Simulation summary

monoclinic AgCNS, -1.5% axial strain in the [100] direction | r2SCAN | hole mass (harmonic mean over directions): 1.387 m_e | energy relative to the unstrained cell: 0.144 meV/atom | uniaxial stress, positive in tension: -0.122 GPa
Pb$_{2}$GeF$_{8}$ (C2/m) | r2SCAN | hole mass (harmonic mean over directions): 1.719 m_e
SnGe3O8 (C2/m), +2% uniaxial strain along [100] | GLLB-SC | hole mass (harmonic mean over directions): 1.579 m_e
HHgOF (Pmn2$_{1}$) | r2SCAN-L (remark: doubtful) | hole mass (harmonic mean over directions): 1.453 m_e
Li$_{4}$SnSiS$_{6}$ (Cm) | PBEsol | hole mass (harmonic mean over directions): 1.100 m_e
HfZrSi$_{2}$O$_{8}$ (Pm), fixed HfZrTi$_{2}$O$_{8}$ cell | MS2 | hole mass (harmonic mean over directions): 1.860 m_e
SrCu$_{3}$InS$_{4}$ (Ama2) | PBEsol | hole mass (harmonic mean over directions): 0.737 m_e | median energy of the optical transitions: 4.269 eV
Ca2LaNbO6 (P21/c) | PBEsol (remark: doubtful) | hole mass (harmonic mean over directions): 3.268 m_e
B$_{7}$N$_{4}$P$_{3}$ (I-4m2), +1% axial strain in the [100] direction | r2SCAN (remark: doubtful) | hole mass (harmonic mean over directions): 0.343 m_e
indium phosphide, +2.25% shear, axes [001] and [110] | PBEsol | hole mass (harmonic mean over directions): 0.120 m_e | energy relative to the unstrained cell: 1.763 meV/atom | shear stress: 0.987 GPa; vs measured: unstrained InP (F-43m): hole mass 0.64 m_e (density-of-states)
C$_{6}$H$_{6}$B$_{2}$F$_{2}$O$_{4}$ (P-1) | r2SCAN+D3(BJ) (remark: doubtful) | hole mass (harmonic mean over directions): 3.471 m_e
NaMgAsO$_{4}$ (I-4) | HSEsol (remark: doubtful) | hole mass (harmonic mean over directions): 5.411 m_e